DFT-HSE06 predicts that rhombohedral Sc4PtPd2Zn [R-3m] has a bulk modulus of 111 GPa.

MACE-MPA-0 (machine-learned potential) predicts that MnRhAgSn [F-43m] (remark: without LO-TO splitting) has a highest zone-center phonon frequency of 165 cm⁻¹.

r2SCAN+rVV10 gives CdI2-type YbI2 [P-3m1] (remark: 4f levels left out) a hole mass (harmonic mean over directions) of 0.738 m_e.

DFT-HSE06 gives BaSrZrTiO6 [F-43m] (+4.5% uniaxial strain along [001], other dimensions held) a computed band gap of 3.67 eV.

DFT-HSE06 predicts that orthorhombic Cd3S2Te [Immm] has a density of states within about 0.2 eV of the Fermi level of 0.067 states/eV per atom.

DFT-r2SCAN gives triclinic K2SrZn2Se3S [P1] (P1 site ordering, fraction of unlike pairs = 44%) a volume of 27.8 Å³ per atom.

DFT-HSE06 gives tetragonal MnC4N6 [P4_2/mnm] (remark: not the ground state) a net magnetic moment of 0.45 μB per atom.

vdW-DF2 gives triclinic C6H2Ga2Cl2O4 [P-1] (+1.6% [100] uniaxial strain, lateral dimensions fixed) a computed band gap of 1.22 eV.

DFT-PBEsol gives CoPd [R-3m] (at 12 GPa) a volume of 12.1 Å³ per atom.

r2SCAN+D3(BJ) gives triclinic As5P3 [P1] (P1 site ordering, fraction of unlike pairs = 75%) a volume of 22.0 Å³ per atom.

DFT-r2SCAN gives tetragonal CoPd4Ni2Au [P4mm] a density of states within about 0.2 eV of the Fermi level of 0.951 states/eV per atom, a spin polarisation near the Fermi level of -69.47 % and a largest spin moment on one atom of 2.228 μB.

Experiment gives unstrained Pt0.5Ni0.5 (alloy, disordered fcc, Fm-3m) a band gap of 0 eV (a metal, no gap). v2-sregTM gives L10 NiPt (+3% shear, axes [001] and [100]) a computed band gap of 0.00 eV.

DFT-r2SCAN predicts that Fe2Ni5Pd5 [Pmmm] (Pmmm order with 67% unlike pairs) has a lattice constant a of 3.604 Å, a lattice constant b of 3.787 Å, a lattice constant c of 11.22 Å, a density of 10.16 g/cm³ and a mean distance to the nearest neighbour of 2.566 Å.

BEEF-vdW predicts that hexagonal LaGe [P6_3/mmc] (relaxed from the NiAs structure type) (remark: doubtful: it includes the strain energy of another functional's geometry) has a formation energy of -0.48 eV per atom.

PET-OMAD-S (machine-learned potential) predicts that rhombohedral Sn2Ge5Te7 [R-3m] has an elastic constant C44 of 51.31 GPa, a Poisson's ratio (Hill average) of 0.254, a longitudinal speed of sound in a polycrystal of 3.655 km/s, a transverse speed of sound in a polycrystal of 2.098 km/s and an elastic Debye temperature of 231.1 K.

DFT-PBEsol gives PtPdHgIn [Pmmm] a computed band gap of 0.00 eV.

DFT-PBEsol gives tetragonal BaHfPb2O6 [P4mm] a computed smallest direct gap of 1.280 eV.

DFT-PBEsol predicts that Y3Pt3Sn [Cmcm] has a formation energy of -1.09 eV per atom.

DFT (LDA) predicts that cubic CsKNaYCl6 [F-43m] has a formation energy of -2.30 eV per atom.

DFT-PBEsol predicts that monoclinic ordered ZnGa0.5Al0.5 [C2/m] (remark: doubtful: the k-mesh, or the interpolation on it, may be too coarse) has a density of states within about 0.2 eV of the Fermi level of 0.288 states/eV per atom and a mean Fermi velocity of 13.74 10⁵ m/s.

DFT-HSE06 predicts that GdAgO2 [P63/mmc] has a computed band gap of 3.93 eV.

DFT-PBEsol predicts that orthorhombic TaNbBiO7F [Amm2] has a volume of 12.7 Å³ per atom.

DFT-HSE06 gives rhombohedral ordered Mg0.6Hg0.2Zn0.2S [R3m] a computed smallest direct gap of 2.264 eV.

DFT-PBEsol gives rhombohedral CoNi3Ag4 [R3m] a net magnetic moment of 0.38 μB per atom.